According to r2SCAN, CaLa8Ru4 [C2/m, monoclinic] has a states at the Fermi level per eV per atom of its element (Ca 3d) of 0.81, a states at the Fermi level per eV per atom of its element (La 5d) of 0.69, a states at the Fermi level per eV per atom of its element (La 4f) of 0.055 and a states at the Fermi level per eV per atom of its element (Ru 4d) of 0.25.